Computed values

## Ti2Ru3AgAl2 in I-4m2
vdW-DF3-opt1 results
volume per atom: 14 A^3/atom

## CuSi2 in P4/mmm
HSE06 hybrid DFT results
volume per atom: 14 A^3/atom

## MgZnO2 in P4/mmm, -1.5% uniaxial strain along [110]
r2SCAN meta-GGA results
volume per atom: 9 A^3/atom

## ScAgSSe in Cm, biaxially strained by -3% in the (010) plane
MACE-MPA-0 (machine-learned potential) results
volume per atom: 20 A^3/atom